Calculated properties

r²SCAN gives the (001) surface of MgHf5N6 in C2/m (ending in half a plane of MgHf2 over 3 N) a surface energy γ of 2.51 J/m^2.
r²SCAN gives the (011) facet of Sc3HfCo4 in Pmmm (terminated by a half layer of ScCo, with ScCo and HfCo beneath) a surface energy γ of 2.26 J/m^2.
r²SCAN gives the (0001) facet of delafossite silver nickelate in R-3m (terminated by a half layer of Ag, with O beneath) a surface energy γ of 1.57 J/m^2.
r²SCAN+rVV10 gives the (010) facet of Sr2Bi3 in Pnna (terminated by a half layer of SrBi, with Bi beneath) a surface energy γ of 0.60 J/m^2.
r²SCAN+rVV10 predicts that the (20-1) facet of Ba3Mg2As4 in C2/m (terminated by a half layer of Ba, with As beneath) has a surface energy γ of 0.63 J/m^2.
r²SCAN predicts that the (131) facet of YNiSi3 in Cmmm (NiSi3-terminated, with 2 Y beneath) has a surface energy γ of 1.39 J/m^2.
r²SCAN predicts that the (111) facet of Co2TiGe in Fm-3m (terminated by a half layer of Ti, with Co beneath) has a surface energy γ of 2.80 J/m^2.
r²SCAN predicts that the (3-2-12) facet of Sr6BiAl(BO3)6 in R-3 (terminated by a half layer of O, with O, a half layer of O and O beneath) has a surface energy γ of 0.85 J/m^2.
r²SCAN+rVV10 predicts that the (101) surface of RbBaTaS4 in Pnma (ending in 2 S over Rb) has a surface energy γ of 0.37 J/m^2.
r²SCAN gives the (10-10) facet of Y10IrAl3 in P63/mmc (terminated by a half layer of Y, with Y beneath) a surface energy γ of 1.12 J/m^2.
r²SCAN gives the (10-12) facet of ScTiSbO6 in P-31c (terminated by 2 O, with 2 O and TiSb beneath) a surface energy γ of 1.00 J/m^2.
r²SCAN predicts that the (100) facet of Nb3P in I-4 (Nb-terminated, with P and Nb beneath) has a surface energy γ of 2.37 J/m^2.